First-principles data

Formula  Case  Functional  Remark  Net Rh growth per cycle (200 °C) [atoms/nm²]  Net Rh growth per cycle (300 °C) [atoms/nm²]  Net Rh growth per cycle (400 °C) [atoms/nm²]
thermal atomic layer deposition of rhodium on Rh(111) from cyclopentadienylbis(ethylene)rhodium(I) with O3 as the co-reactant  doses: 10 Pa for 2 s then 100 Pa for 10 s, with 5 s purges  a mean-field microkinetic model on rev-vdW-DF2 (worse than guessing on published processes)  this model missed its lab check; depends on steps whose barriers are unknown; the model has no sink for the precursor's carbon, so any that stays limits growth; self-limited growth  2.6  2.9  3.3